At the r²SCAN+U+rVV10 level, monoclinic MnCuCl6 (C2/m, no. 12) shows a volume of 23.2 Å³ per atom.
At the r²SCAN level, tetragonal CuPtCaSi2 (I-4m2, no. 119) shows a volume of 16.7 Å³ per atom.
At the r²SCAN+rVV10 level, tetragonal Bi4Au3AgSr2 (P-4m2, no. 115) shows a volume of 27.6 Å³ per atom.
According to r²SCAN, rhombohedral Co17YLa (R3m, no. 160) has a volume of 12.8 Å³ per atom.
According to r²SCAN, LaRu2Al10 (Cmcm) has a volume of 16.5 Å³ per atom.
According to r²SCAN, TlIrIO6 (P312) has a volume of 16.3 Å³ per atom.
According to r²SCAN, orthorhombic Pd3HfSc2 (Cmmm, no. 65) has a volume of 18.1 Å³ per atom.
According to r²SCAN+U, Ra2ScWO6 (R-3m) has a volume of 14.3 Å³ per atom.